Calculated properties

a-TiO$_2$ with a surface OH coverage of 4.1 per nm², reaction O-H* + Ru(PhEt)(Et-chd) → O-Ru(Et-chd)(PhEt·H)* (Ru(PhEt)(Et-chd) = (1-ethyl-1,4-cyclohexadiene)(ethylbenzene)ruthenium), 1.46 nm² cell / HSE06-D3(BJ)//r2SCAN+rVV10 (remark: not checked against measurements; one patch of a glass that a learned potential made) / E(adsorbed products) − E(separated reactants) -1.31 eV
amorphous Al2O3 with 7.2 OH per nm², surface Al atom (bonded to 5 O, and to Cl of the adsorbate; 2.0 Å below the adsorbate-free surface's top heavy atom) beside intact adsorbed HfCl4, coverage 0.90 per nm² / r2SCAN ΔSCF on r2SCAN+rVV10 geometries (remark: its lab check passed, but had no case like this; one small patch, and a learned potential made the glass; the surface is metastable, as it has a lower form; a bond of the surface opens) / Al 2p3/2 binding energy shift relative to the substrate peak 0.58 eV / Al 2p3/2 core-level shift excluding final-state screening, relative to the same line of the substrate 0.65 eV / final-state component of the Al 2p3/2 CLS (referenced to the substrate line) -0.07 eV
HF-adsorbed Si(100) (θ = 5.1 HF/nm², clean starting surface: p(2×2), buckled dimers), removal of one surface atom as SiF4(g), 1.18 nm² cell / RPBE//r2SCAN+rVV10 (remark: not checked against measurements; a rebuilt layer, which a real surface needn't reach; an upper bound) / removal energy of the most easily removed site found, with surface species providing any ligands 1.24 eV
dimerized Si$_{0.5}$Ge$_{0.5}$(100)-(2×1) with all dimer atoms singly capped by hydrogen, etch step (*Ge)Si(OH)3 + H2O(g) → *GeH + Si(OH)4(g) (H2O breaking the last Si-Ge back bond; once the site has reacted with 2 H2O), at the Si that starts bonded to O at 1.63, O at 1.64, O at 1.64 and Ge at 2.39 Å, whose 2.39 Å bond breaks, 1.22 nm² cell / RPBE//r2SCAN+rVV10 (remark: r2SCAN+rVV10 missed its lab check on barriers; may include the relief of strain in an etched pit; one random arrangement of the alloy) / reverse activation barrier with respect to the adsorbed final state 2.12 eV
Mo3Al (Pm-3n), (111) surface, outer planes as cut: Mo3/Al/Mo3/Al at depths of 0.0/0.7/1.4/2.1 Å / r2SCAN+rVV10//rev-vdW-DF2 (remark: not checked against measurements) / electron work function 4.10 eV
(Y, Nb):HfO$_2$, antipolar orthorhombic Pbca, Y/(all cations) = 3.12%, Nb/(all cations) = 3.12%, stress-free, one quasi-random Hf30YNbO64 cell / r²SCAN (remark: not checked against measurements) / E − E_Pca2_1 -15.6 meV per formula unit
aqueous complexation reaction [Y(H$_2$O)$_8$]³⁺ + Cl⁻ = [YCl(H$_2$O)$_7$]²⁺ + H$_2$O / PBE0-D3(BJ)/SMD//B3LYP-D4 with 12 explicit outer waters (remark: the same calculation in ωB97M-V/SMD missed its lab check; the method's mean absolute error on like measurements is 2.2 log units; a species may have a lower form) / binding constant expressed as log10 K at 25 °C -1.0
Ru (0001), bare, reaction HfCpCl3 → C5H4Cl3Hf* + H* (by C-H scission; HfCpCl3 = trichloro(cyclopentadienyl)hafnium), 1.01 nm² cell / optB88-vdW//r2SCAN+rVV10 (remark: r2SCAN+rVV10 missed its lab check on barriers) / apparent barrier (transition state vs. separated reactants) -1.73 eV
the reaction Si2Cl6* → 2 SiCl3* on Si-terminated C54-TiSi2(111) / harmonic transition-state theory on r2SCAN+rVV10//rev-vdW-DF2 (remark: the same calculation in rev-vdW-DF2 missed its lab check on barriers; only an estimate, as no saddle converged) / base-10 logarithm of the forward reaction rate constant in s⁻¹ at 200 °C 0.9 / base-10 logarithm of the forward reaction rate constant in s⁻¹ at 300 °C 3.1 / base-10 logarithm of the forward reaction rate constant in s⁻¹ at 400 °C 4.6 / log10 of the reverse reaction rate per site in s⁻¹ at unit coverages and 300 °C -6.9 / log10 of the reactive sticking coefficient at 300 °C -10.0
α-AlF3(01-12) with one added AlF3 unit, ligand transfer F* + SiCl4 → Cl* + SiFCl3, which hands Cl to the added Al atom (originally bonded to 5 F), 1.92 nm² cell / r2SCAN+rVV10 (remark: the product has a lower form) / bond length of the newly formed Cl–Al bond in the product state 2.06 angstrom
reaction SiI* → I* + Si* on Si-terminated hexagonal MoSi2(10-11) / r2SCAN+rVV10//rev-vdW-DF2 (remark: the same calculation in rev-vdW-DF2 missed its lab check; the barrier may be too low, as DFT didn't follow the whole path) / activation energy (E$_a$) relative to the adsorbed reactant state 0.49 eV
amorphous In-Zn mixed oxide with a molar In-to-Zn ratio of 2:1, Zn atom (bonded to 4 O; to 5 O without the defect; 3.92 Å from the defect) at an O vacancy (charge +2; the missing O was bonded to 3 In; nearest metals In at 2.1 Å, In at 2.6 Å, In at 3.4 Å, In at 3.5 Å and In at 3.5 Å) / LAK on r2SCAN geometries (remark: such values missed their lab check; a learned potential made the glass) / ⁶⁷Zn NMR quadrupolar coupling parameter C_Q 15.3 MHz
gaseous YCp, name: (cyclopentadienyl)yttrium / CCSD(T)//ωB97X-D3(BJ) (remark: not checked against measurements) / VDE (anion) 0.35 eV
Cu2P7 (C2/m) / optB88-vdW//rev-vdW-DF2 (remark: not checked against measurements) / ΔG$_f$ at T = 200 °C (harmonic, reference states: solid Cu, black P) -0.107 eV/atom / ΔG$_f$ at T = 300 °C (harmonic, reference states: solid Cu, black P) -0.105 eV/atom / ΔG$_f$ at T = 400 °C (harmonic, reference states: solid Cu, black P) -0.104 eV/atom
hydrogenated amorphous silicon carbonitride (SiCN:H) with 39% H (modelled as Si36N22C28H54), reaction Si-H + H2O → Si-OH + H2 of one molecule with one Si-H bond, at one 1.5 Å bond picked for a low transition state, with the attacked Si bonded to 1 H, 1 N and 2 C, and the leaving H to 1 Si / PBE0-D3(BJ) on r2SCAN+rVV10 geometries (remark: the glass is a bond-switching model) / calculated Γ-point band gap of the cell before the molecule is introduced 5.49 eV / calculated band gap E$_g$ of the simulation cell (Γ point, pre-reactive complex) 5.50 eV / calculated E$_{LUMO}$ − E$_{HOMO}$ at Γ for the TS cell 5.50 eV / calculated Γ-point band gap of the product supercell 5.49 eV
polar o-phase of ZrO$_2$ (Pca2_1) with Sn substituting 3.12% of the cations and 1.56% of the O sites left vacant without charge compensation, stress-free, one quasi-random Zr31SnO63 cell / LDA (remark: not checked against measurements) / mean static relative permittivity at constant strain 25.2 / average high-frequency dielectric constant ε$_∞$ 5.61 / static k value along the long a-axis at fixed strain 21.8 / ε$_b$ at fixed strain (static) 26.9 / clamped static relative permittivity along the polar axis c 26.9